Simulation summary

rhombohedral Au2CuSn (No. 160), -1.5% equibiaxial strain in (10-10)
functional: DFT-PBEsol
electronic DOS in a window of about ±0.2 eV centered on the Fermi energy: 0.345 states/eV per atom
average Fermi velocity: 9.464 10⁵ m/s
half-trace of the in-plane stress tensor (compression negative): -0.331 GPa